Calculated properties

According to r²SCAN with a full core hole, an O atom (neighbours Ga at 1.84 Å (which has 4 O), Zn at 1.89 Å (4 O), Zn at 1.96 Å (4 O)) in low-density amorphous InGaZnO4 (5.53 g/cm³) (defect-free, quenched sample 1, 1 eV broadening, energy scale calibrated to ZnO's measured peak) (remark: such values missed their lab check; a learned potential made the glass) has a X-ray absorption onset E_onset at the O K edge (0.25 Mb criterion) of 532.35 eV, an intensity-weighted mean energy of the O K-edge absorption (528–548 eV) of 538.86 eV, an O K-edge XANES peak energy (peak 1 of 2) of 534.2 eV and an O K-edge NEXAFS peak energy (2nd peak out of 2) of 537.4 eV.
At the r²SCAN with half a core hole level, an O atom (neighbours In at 2.13 Å (which has 5 O), In at 2.16 Å (6 O), In at 2.22 Å (5 O), In at 2.31 Å (6 O)) in amorphous In-Ga oxide (In:Ga = 3:1) (defect-free, quenched sample 3, 1 eV broadening, energy scale calibrated to ZnO's measured peak) (remark: such values missed their lab check; a learned potential made the glass) shows a X-ray absorption onset E_onset at the O K edge (0.25 Mb criterion) of 531.52 eV, an intensity-weighted mean energy of the O K-edge absorption (528–548 eV) of 538.21 eV, an O K-edge XANES peak energy (peak 1 of 4) of 533.5 eV, an O K-edge NEXAFS peak energy (2nd peak out of 4) of 535.8 eV, a hν at O K-edge XAS peak 3 of 4 of 539.5 eV and an E_peak (O K-edge XAS, peak 4 of 4) of 546.1 eV.
According to r²SCAN with a full core hole, an O atom (neighbours Ga at 1.83 Å (which has 4 O), Ga at 1.86 Å (5 O), Zn at 2.11 Å (5 O); 3.39 Å from the defect) at an O vacancy (charge 0; the missing O was bonded to 2 In and 2 Zn; nearest metals In at 2.0 Å, In at 2.2 Å, Zn at 2.6 Å, Zn at 3.1 Å and In at 3.7 Å) in a-InGaZnO (In:Ga:Zn = 2:1:2) (1 eV broadening, energy scale calibrated to ZnO's measured peak) (remark: such values missed their lab check; a learned potential made the glass; it may ionize in a larger cell) has a X-ray absorption onset E_onset at the O K edge (0.25 Mb criterion) of 532.45 eV, an intensity-weighted mean energy of the O K-edge absorption (528–548 eV) of 538.47 eV, an O K-edge XANES peak energy (peak 1 of 2) of 534.7 eV and an O K-edge NEXAFS peak energy (2nd peak out of 2) of 537.5 eV.
According to LAK with a full core hole on r²SCAN geometries, an O atom (neighbours In at 2.08 Å (which has 6 O), In at 2.12 Å (5 O), In at 2.17 Å (5 O)) in a-InGaZnO (In:Ga:Zn = 10:1:1) (defect-free, quenched sample 4, 1 eV broadening, energy scale calibrated to ZnO's measured peak) (remark: such values missed their lab check; a learned potential made the glass) has a X-ray absorption onset E_onset at the O K edge (0.25 Mb criterion) of 530.81 eV, an intensity-weighted mean energy of the O K-edge absorption (528–548 eV) of 538.32 eV, an O K-edge XANES peak energy (peak 1 of 5) of 532.4 eV, an O K-edge NEXAFS peak energy (2nd peak out of 5) of 536.8 eV, a hν at O K-edge XAS peak 3 of 5 of 539.7 eV and an E_peak (O K-edge XAS, peak 4 of 5) of 542.1 eV.